First-principles data

| Formula | Case | Method | Result |
|---|---|---|---|
| otherwise hydrogen-terminated Si(001) 2x1 surface | reaction NH3(g) → NH2* + H* (dissociative adsorption) at neighbouring atoms of two dimers in one row (bare Si and bare Si), 2.36 nm² cell | r2SCAN+rVV10 | bond distance of the new N-Si bond in the product state 1.73 angstrom; bond distance of the new H-Si bond in the product state 1.49 angstrom |
| 4H-SiC(11-20) with H on all other sites | reaction NH3(g) → NH2* + H* (dissociative adsorption; NH2 goes to the Si atom and H to the C atom) at two bonded surface atoms (bare Si and bare C), 1.07 nm² cell | r2SCAN+rVV10 | bond distance of the new N-Si bond in the product state 1.73 angstrom; bond distance of the new H-C bond in the product state 1.10 angstrom |